DFT results

Fr2KInH2F4 in I4/mmm, No. 139 by hybrid DFT (HSE06) -> bulk modulus 27 GPa
Al3BN2P2 in P3m1 by DFT-PBEsol -> V/N 13.1 Å^3/atom
VTl2F4 in I4/mmm, No. 139 by hybrid DFT (HSE06) -> elastic modulus C11 99.23 GPa, elastic modulus C12 25.54 GPa, elastic modulus C13 23.64 GPa, elastic modulus C33 44.74 GPa, elastic modulus C44 -2.49 GPa, max. atomic spin moment ms 2.426 Bohr magnetons
MgCuInSn in P3m1, No. 156 by hybrid DFT (HSE06) -> ΔEf -0.06 eV/atom